Computed values

Calculations on the (110) surface of Y5GaAl4 (P4/mmm) (7.5 Å film) with HSE12s (remark: doubtful: it includes the strain energy of another functional's geometry) yield a specific surface energy of 1.20 J m-2. Calculations on a (100) slab of hafnium dioxide (Pbcn) (9.8 Å thick film) with HSEsol+SOC (remark: doubtful: it includes the strain energy of another functional's geometry) yield a specific surface energy of 2.00 J m-2.